Simulation summary

- Pr9Ga4 in #87: r2SCAN meta-GGA (remark: metallic, and in good metals electrons carry most of the heat) Pugh's ductility index (B/G) 2.06, speed of sound (longitudinal) 3.33 km s⁻¹, transverse speed of sound 1.81 km s⁻¹, average speed of sound 2.02 km s⁻¹, Debye temperature 193 K, minimal lattice thermal conductivity (k_min) 0.40 W/(m·K)
- Pd4Pt2In in C2/m: r2SCAN meta-GGA elastic constant C11 286 GPa, elastic constant C12 174 GPa, elastic constant C13 136 GPa, elastic constant C22 243 GPa, elastic constant C23 169 GPa, elastic constant C33 262 GPa
- ZrCrGe in Pnma: r2SCAN meta-GGA d ln μ/d ln V of the magnetic moment μ 1.10, K 121 GPa
- YCrSe3 in #62: r2SCAN meta-GGA shear modulus 40.2 GPa, Young's modulus E 101 GPa, Poisson's ratio 0.25, mass per unit volume 5.82 g/cm3, K 64.3 GPa, universal elastic anisotropy (A_U) 0.73
- potassium pyrosulphate in #15: HSE06 hybrid DFT theoretical VBM–CBM gap 7.50 eV
- CsCePdCl6 in C2: HSE06 hybrid DFT highest Ce on-site moment magnitude within atom-centered spheres 0.98 Bohr magnetons
- BaSr2IrO5 in Immm: r2SCAN meta-GGA electric field gradient V_zz at Ba 12.7 ×10²¹ V/m², EFG asymmetry parameter η at the Ba site 0.08, Ba quadrupolar coupling magnitude 72.3 MHz, highest ν_NQR(Ba) 36.2 MHz, electric field gradient V_zz at Sr -3.88 ×10²¹ V/m², EFG asymmetry parameter η at the Sr site 0.63
- Cu3AuAl2 in #12: r2SCAN meta-GGA Cu–Cu nearest-neighbor distance 2.45 Å, shortest Cu–Al distance 2.51 Å, shortest Au–Al distance 2.64 Å